DFT results

According to rVV10, an ultrathin sheet of IrSF in P3m1 (1-layer-thick film) (remark: doubtful) has an E$_{vac}$ − E$_{CBM}$ of 4.0 eV. According to r²SCAN, the (11-20) Pb$_{3}$MgS$_{2}$Se$_{2}$ surface in R3m (film thickness 6.2 Å) has an E$_{vac}$ − E$_{CBM}$ of 3.8 eV. At the HISS level, the (0 0 1) Ag$_{2}$SrTe$_{2}$ surface in C2/c (film thickness 10.1 Å) shows an E$_{vac}$ − E$_{CBM}$ of 2.8 eV. According to HSE06+D3, an ultrathin sheet of ZrHfSSe$_{3}$ in Cm (thickness of 2 layers) (remark: doubtful) has an E$_{vac}$ − E$_{CBM}$ of 5.0 eV. At the HISS+SOC level, the (11-20) ScRbTe$_{2}$ surface in P6$_{3}$/mmc (film thickness 6.4 Å) shows an E$_{vac}$ − E$_{CBM}$ of 2.6 eV. According to GGA-PBEsol, the (11-20) surface of KMnVF6 in P312 (10.9 Å film) has an E$_{vac}$ − E$_{CBM}$ of 4.2 eV. At the rev-vdW-DF2 level, the (1 0 0) Al$_{4}$GaN$_{5}$ surface in I-4 (film thickness 10.4 Å) shows an E$_{vac}$ − E$_{CBM}$ of 5.2 eV. According to GGA-PBEsol, the (0 0 1) orthorhombic perovskite neodymium scandate surface (film thickness 11.1 Å) has an E$_{vac}$ − E$_{CBM}$ of 3.6 eV. According to r²SCAN, the (1 0 0) Sc$_{2}$S$_{2}$Se surface in Immm (film thickness 14.9 Å) has an E$_{vac}$ − E$_{CBM}$ of 3.9 eV. At the HSE level, the (11-20) InCdTlBr$_{6}$ surface in P312 (film thickness 3.5 Å) shows an E$_{vac}$ − E$_{CBM}$ of 3.1 eV. According to HISS+SOC, the (110) surface of Fr2NiCl6 in Fm-3m (14.5 Å film) has an E$_{vac}$ − E$_{CBM}$ of 5.6 eV. According to HSE, the (010) surface of Ba3WO6 in C2/m (9.1 Å film) has an E$_{vac}$ − E$_{CBM}$ of 2.4 eV. At the HSE level, the (11-20) Pb$_{2}$STe surface in R3m (film thickness 6.4 Å) shows an E$_{vac}$ − E$_{CBM}$ of 3.3 eV. According to HSE, the (1 0 0) CdPb$_{4}$S$_{5}$ surface in Immm (film thickness 8.2 Å) has an E$_{vac}$ − E$_{CBM}$ of 3.0 eV. At the HSE level, the (100) surface of ZnTiO3 in P-1 (9.9 Å film) shows an E$_{vac}$ − E$_{CBM}$ of 2.5 eV. According to HSE, the (1 0 0) AlInS$_{2}$ surface in I4/mcm (film thickness 11.7 Å) has an E$_{vac}$ − E$_{CBM}$ of 5.1 eV. At the DFT-LDA level, the (0 0 1) HgP$_{2}$ surface in P4$_{3}$2$_{1}$2 (film thickness 9.8 Å) shows an E$_{vac}$ − E$_{CBM}$ of 3.5 eV. At the r2SCAN+rVV10 level, a sheet of PbMn2Br6 in C2/m (2 layers) shows an E$_{vac}$ − E$_{CBM}$ of 3.8 eV. At the HISS+SOC level, the (11-20) Zn$_{3}$CdS$_{2}$Te$_{2}$ surface in P3m1 (film thickness 10.3 Å) shows an E$_{vac}$ − E$_{CBM}$ of 3.4 eV. According to HSE06@PBE, an ultrathin sheet of SnGeS$_{3}$ in P2$_{1}$/c (1-layer-thick film) has an E$_{vac}$ − E$_{CBM}$ of 3.4 eV. At the vdW-DF2 level, the (10-10) facet of barium monoxide (BaO) in P6$_{3}$/mmc (film thickness 3.9 Å) shows an E$_{vac}$ − E$_{CBM}$ of 2.0 eV. In experiments on BaO (Fm-3m), the electron affinity is 1 eV (single crystal, approximate value, optical). At the BEEF-vdW level, the (0 1 0) NiPt$_{2}$Ti$_{3}$Si$_{3}$ surface in Imm2 (film thickness 12.2 Å) shows an E$_{vac}$ − E$_{CBM}$ of 4.3 eV. At the vdW-DF-C09 level, an ultrathin sheet of zinc molybdate (ZnMoO$_{4}$) in C2/c (thickness of 2 layers) shows an E$_{vac}$ − E$_{CBM}$ of 5.1 eV. According to SG4, the (1 1 0) Zn$_{2}$OSe surface in I-42d (film thickness 3.6 Å) has an E$_{vac}$ − E$_{CBM}$ of 3.4 eV.